Calculated properties

The (001) surface plane of chromium phosphide (CrP) (Pnma) (outermost layer P, subsurface Cr) was studied in r2SCAN meta-GGA, where its surface energy equals 1.7 J/m².
Within r2SCAN with HSE06 band edges, a Sc antisite on the Ag site (ScAg) in silver scandium selenide (AgScSe2) (P-3m1) (remark: further charges may be stable) is found to have an emission width at 300 K (hole capture at charge +1) of 0.27 eV.